{"compound": "monoclinic BaSeCl", "space_group": "No. 12", "method": "r2SCAN", "density [g/cm³]": 4.471, "mean distance to the nearest neighbour [Å]": 2.842, "lattice constant a [Å]": 6.827, "lattice constant b [Å]": 6.826, "lattice constant c [Å]": 8.214, "β of the conventional cell [°]": 102.3}
{"compound": "TlInTe", "space_group": "C2/m", "method": "r2SCAN", "density [g/cm³]": 7.290, "mean distance to the nearest neighbour [Å]": 3.117, "lattice constant a [Å]": 13.27, "lattice constant b [Å]": 4.604, "lattice constant c [Å]": 8.405, "β of the conventional cell [°]": 127.6}
{"compound": "ZrTaSe4", "space_group": "P-3m1", "method": "r²SCAN+D3(BJ)", "density [g/cm³]": 6.880, "mean distance to the nearest neighbour [Å]": 2.640, "lattice constant a [Å]": 3.637, "lattice constant c [Å]": 12.39, "mean distance from the Zr site to its 6 nearest neighbours [Å]": 2.661}
{"compound": "tetragonal La2ZrO2", "space_group": "No. 139", "method": "r2SCAN", "density [g/cm³]": 5.148, "mean distance to the nearest neighbour [Å]": 2.679, "lattice constant a [Å]": 3.977, "lattice constant c [Å]": 16.35, "mean distance from the Zr site to its 20 nearest neighbours [Å]": 4.210}